First-principles data

bare Si(001)-2×1, band of the bend of SiH bonded to C and two Si (mixed with the skeletal bend at C bonded to four Si; C-Si stretch of SiH bonded to C and two Cl; the higher in wavenumber of 2 such; one mode per cell) at the reacting site after the step SiH2Cl2(g) → SiHCl2* + H* (at the two atoms of one dimer (bare Si and bare C)), in-plane cell area of 2.4 nm² by PBEsol (remark: not checked against measurements; the product may have lower forms) → IR intensity per cell from the dynamic dipole normal to the surface 3.9 km/mol
amorphous SiO₂ surface carrying 4.1 × 10¹⁴ OH/cm², band of the umbrella of CH3 bonded to C (one mode per cell) at the reacting site after the step O-H* + Si(nPr)Cl3 → O-Si(nPr)Cl2* + HCl, in-plane cell area of 1.5 nm² by r2SCAN+rVV10 (remark: not checked against measurements; one small patch, and a learned potential made the glass; the product may have lower forms) → IR intensity per cell from the dynamic dipole normal to the surface 0.5 km/mol